Simulation summary

At the rev-vdW-DF2 level, the band of the Mo-Cl stretch of Cl bonded to Mo (mixed with the skeletal bend at Mo bonded to Cl and three O; one mode per cell) at the reacting site after the step O-SiMe3* + MoO2Cl2 → O-MoO2Cl* + SiMe3Cl (earlier: SiMe3(NMe2) binds at O-H and loses NMe2 as HNMe2) on hydroxylated (101) face of α-cristobalite SiO$_2$ with 4.9 OH nm⁻² present as single silanols (1.6 nm² surface cell) (remark: such values missed their lab check in r2SCAN+rVV10; the product may have lower forms; less sure, as it couples to atoms that were held) shows a ν̃_harm of 420 cm^-1.